First-principles data

Formula	System	Functional	Remark	Result
dissociation step Al(CH3CH(CH2)CH3)Cl2_ads → Al(CH3CH(CH2)CH3)Cl_ads + Cl_ads at the Al-terminated (100) facet of NiAl	-	harmonic transition-state theory on optB88-vdW//rev-vdW-DF2	the same calculation in rev-vdW-DF2 missed its lab check on barriers	log10 of the forward rate constant in s⁻¹ (200 °C) 10.8; log10 of the forward rate constant in s⁻¹ (300 °C) 11.2; log10 of the forward rate constant in s⁻¹ (400 °C) 11.5; log10 of the backward rate constant in s⁻¹ (300 °C, per site at unit coverages) 11.3; log10 of the reaction probability per collision from the gas (300 °C) 0.0
the reaction HfCpCl2* → HfCl2* + (Cp)* on Si-terminated HfSi(210) (axes b < c < a)	-	harmonic transition-state theory on r2SCAN+rVV10//rev-vdW-DF2	the same calculation in rev-vdW-DF2 missed its lab check on barriers; DFT didn't follow the whole path	log10 of the forward rate constant in s⁻¹ (200 °C) -3.4; log10 of the forward rate constant in s⁻¹ (300 °C) -0.5; log10 of the forward rate constant in s⁻¹ (400 °C) 1.6; log10 of the backward rate constant in s⁻¹ (300 °C, per site at unit coverages) 8.5
the reaction MoI4* + H* → MoI3* + HI* on Si-terminated hexagonal MoSi2(10-11)	-	harmonic transition-state theory on optB88-vdW//rev-vdW-DF2	the same calculation in rev-vdW-DF2 missed its lab check on barriers; the surface itself rearranges; the path's real top is probably higher; only an estimate, as no saddle converged; further bonds break past the saddle	log10 of the forward rate constant in s⁻¹ (200 °C, per site at unit coverages) 2.7; log10 of the forward rate constant in s⁻¹ (300 °C, per site at unit coverages) 4.7; log10 of the forward rate constant in s⁻¹ (400 °C, per site at unit coverages) 6.1; log10 of the backward rate constant in s⁻¹ (300 °C, per site at unit coverages) 11.8
the reaction Al(N(CH3)2)3* + NiCl2* → Al(N(CH3)2)3Cl* + NiCl* on Al-terminated Ni2Al3(10-11)	-	harmonic transition-state theory on optB88-vdW//rev-vdW-DF2	the same calculation in rev-vdW-DF2 missed its lab check on barriers	log10 of the forward rate constant in s⁻¹ (200 °C, per site at unit coverages) -1.2; log10 of the forward rate constant in s⁻¹ (300 °C, per site at unit coverages) 1.0; log10 of the forward rate constant in s⁻¹ (400 °C, per site at unit coverages) 2.6; log10 of the backward rate constant in s⁻¹ (300 °C, per site at unit coverages) 5.0
Ta(CH3)3(NH3)Cl2(ads) → Ta(CH3)3(NH2)Cl2(ads) + H(ads) on ε-TaN(10-11) (N termination)	-	harmonic transition-state theory on rev-vdW-DF2	this method missed its lab check on barriers; the barrier may be far too high, as the path may not begin at the reactant's lowest pose; only an estimate, as no saddle converged; further bonds break past the saddle	log10 of the forward rate constant in s⁻¹ (200 °C) 1.4; log10 of the forward rate constant in s⁻¹ (300 °C) 3.5; log10 of the forward rate constant in s⁻¹ (400 °C) 5.1
Rh(hfac)* + O* → Rh* + CF3C(O)2CHC(CF3)O* over Rh(100), hfac being hexafluoroacetylacetonate	hfac: hexafluoroacetylacetonate	harmonic transition-state theory on RPBE//rev-vdW-DF2	a bond is so stretched that an adsorbate may be little more than its pieces; the saddle is only one stage's, and another may be higher; the barrier may be too low, as DFT didn't follow the whole path; the barrier may be far too high, as the path may not begin at the reactant's lowest pose; DFT didn't follow the whole path	log10 of the forward rate constant in s⁻¹ (200 °C, per site at unit coverages) -2.0; log10 of the forward rate constant in s⁻¹ (300 °C, per site at unit coverages) 0.5; log10 of the forward rate constant in s⁻¹ (400 °C, per site at unit coverages) 2.2
H2O(ads) → OH(ads) + H(ads) on Ru(0001) with 0.6 nm⁻² of preadsorbed para-cymene	1.59 nm² cell, cymene: p-cymene	harmonic transition-state theory on RPBE//rev-vdW-DF2	-	log10 of the forward rate constant in s⁻¹ (200 °C) 6.2; log10 of the forward rate constant in s⁻¹ (300 °C) 7.2; log10 of the forward rate constant in s⁻¹ (400 °C) 8.0; log10 of the backward rate constant in s⁻¹ (300 °C, per site at unit coverages) 5.0
SiH2I2(ads) → SiHI2(ads) + H(ads) on Si-terminated PtSi(011), axes b < a < c, at an Cl precoverage of 6.3 nm⁻²	1.58 nm² cell	harmonic transition-state theory on RPBE//rev-vdW-DF2	the surface itself rearranges; the reactant is unbound in this method, so this means little	log10 of the forward rate constant in s⁻¹ (200 °C) -15.6; log10 of the forward rate constant in s⁻¹ (300 °C) -10.9; log10 of the forward rate constant in s⁻¹ (400 °C) -7.5
CH3CH2CH2C* → CH3CH2CHC* + H* on the Si/Ti-terminated C54-TiSi2(131) surface (lattice parameters a < b < c)	-	harmonic transition-state theory on r2SCAN+rVV10//rev-vdW-DF2	the same calculation in rev-vdW-DF2 missed its lab check on barriers	log10 of the forward rate constant in s⁻¹ (200 °C) 6.8; log10 of the forward rate constant in s⁻¹ (300 °C) 8.0; log10 of the forward rate constant in s⁻¹ (400 °C) 8.9; log10 of the backward rate constant in s⁻¹ (300 °C, per site at unit coverages) 9.1
reaction Al(CH3)3* → Al(CH3)2* + CH3* on Al-terminated Al3Ta(110) precovered with 8.6 CH3O per nm²	1.4 nm² cell	harmonic transition-state theory on RPBE//rev-vdW-DF2	an adsorbed state may be short-lived; the layer has a lower arrangement that the search missed; the saddle has no imaginary mode on a rigid slab; the surface itself rearranges; the layer rearranges into a higher form than its reference, and a lower one may exist; getting through the layer probably has a higher barrier; the reactant is unbound in this method, so this means little	log10 of the forward rate constant in s⁻¹ (200 °C) -31.7; log10 of the forward rate constant in s⁻¹ (300 °C) -24.7; log10 of the forward rate constant in s⁻¹ (400 °C) -19.9
elementary step Al(CH3CH(CH2)CH3)Br* → Al(CH3CH(CH2)CH3)* + Br* on Al-terminated D0_23 ZrAl3(110)	-	harmonic transition-state theory on RPBE//rev-vdW-DF2	-	log10 of the forward rate constant in s⁻¹ (200 °C) 10.8; log10 of the forward rate constant in s⁻¹ (300 °C) 11.0; log10 of the forward rate constant in s⁻¹ (400 °C) 11.2; log10 of the backward rate constant in s⁻¹ (300 °C, per site at unit coverages) 10.2
CHOH* → COH* + H* on Si-terminated ZrSi2(021) (c < a < b)	-	harmonic transition-state theory on RPBE//rev-vdW-DF2	-	log10 of the forward rate constant in s⁻¹ (200 °C) 3.6; log10 of the forward rate constant in s⁻¹ (300 °C) 5.2; log10 of the forward rate constant in s⁻¹ (400 °C) 6.4; log10 of the backward rate constant in s⁻¹ (300 °C, per site at unit coverages) 3.7